Within DFT (PBEsol), K₃Ta₂BiO₉ (P3̄m1) (+2.25% biaxial strain in the (0001) plane) (remark: without LO-TO splitting) is found to have a highest phonon wavenumber at q = 0 (without LO–TO splitting) of 828 cm⁻¹.
CsH₂PO₃S (Cm) was studied in HSE06+BSE, where its lowest direct exciton binding energy equals 1.235 eV, its optical gap (lowest bright exciton) equals 4.659 eV and its refractive index n at 589 nm with electron-hole interaction equals 1.777.
Within DFT (r2SCAN), In₂AlBN₄ (Amm2) is found to have a computed bandgap energy of 0.92 eV.
Ca2SrTi2O7 (I4/mmm) (on the lattice of Ca2SrHf2O7) was studied in hybrid DFT (HSE06), where its computed minimum direct band gap equals 3.462 eV.
Within hybrid DFT (HSE06), MgCdZn₃S₅ (R3m) (+2% biaxial strain in the (0001) plane) is found to have a computed minimum direct band gap of 2.880 eV.
Within DFT (PBEsol), NaLi2SbBr6 (R-3) is found to have a min. optical phonon freq. at Γ (imag. as negative) of 54.32 cm⁻¹, an average high-frequency dielectric constant of 3.947, a mean long-wavelength refractive index of 1.987 and an optical birefringence (extraordinary minus ordinary) of -0.242.
In₄PAsSb₂ (P4̄m2) was studied in rSCAN, where its V/N equals 30.8 Å³ per atom.
Cs₂Sb₂OTe₃ (P1) was studied in MACE-MPA-0 (machine-learned potential), where its K0 equals 9 GPa.
Mg₅TiSn₂ (C222) was studied in PBEsol+SOC, where its electronic DOS in a window of about ±0.2 eV centered on the Fermi energy equals 0.610 states/eV per atom, its largest local magnetic moment (spin contribution) equals 0.777 μ_B and its magnitude of the largest atomic orbital magnetic moment equals 0.023 μ_B.
Within HISS, Au₂Al (C2/m) (remark: doubtful: it relaxed to a cell whose proportions differ from the given one's by over 8%) is found to have a V/N of 16.8 Å³ per atom.
Within PET-OMat-S (machine-learned potential), Y₂Ni₂In (Immm) (remark: without LO-TO splitting) is found to have a highest phonon wavenumber at q = 0 (without LO–TO splitting) of 208 cm⁻¹.
Within DFT-LDA, Ca₂TiGeO₆ (Fm3̄m) is found to have a formation enthalpy of -3.10 eV atom⁻¹.